First-principles data

crystal & case & functional & ground state multiplicity M \\
\hline
gaseous Cr(CO)4(OH2)⁻ & anion of: aquatetracarbonylchromium & ωB97M-V//ωB97X-D3(BJ) & 2 \\
gaseous V(SiMe3)Cl3⁻ & anion of: trichloro(trimethylsilyl)vanadium & ωB97M-V//ωB97X-D3(BJ) & 3 \\
gaseous VH(vinyl)3⁺ & rearranged, cation of: hydridotrivinylvanadium & ωB97M-V//ωB97X-D3(BJ) & 3 \\